Simulation summary

bilayer of GaSe-type GaInS2 (S-Ga-In-S from the bottom) midway between AbbA BaaB and AbbA CbbC stacking, stacking listed bottom to top, anions in uppercase by r2SCAN+rVV10 (remark: not checked against measurements) -> energy relative to AbbA BaaB stacking 16.70 meV per unit cell, vertical distance between the nearest atomic planes of adjacent layers 3.225 Å, Δφ (electrostatic potential in vacuum, above minus below) -782.9 mV
antiparallel bilayer of GaSe-type AlS in AbbA AccA stacking, stacking listed bottom to top, anions in uppercase by optB86b-vdW (remark: not checked against measurements) -> energy relative to AbbA BaaB stacking 59.51 meV per unit cell, vertical distance between the nearest atomic planes of adjacent layers 3.717 Å
an antiparallel bilayer of GaSe-type InTe in AbbA CbbC stacking, sites lettered from the bottom, anions in capitals by optB86b-vdW (remark: not checked against measurements; sensitive to the choice of valence shells) -> energy relative to AbbA BaaB stacking -10.39 meV per unit cell, vertical distance between the nearest atomic planes of adjacent layers 3.147 Å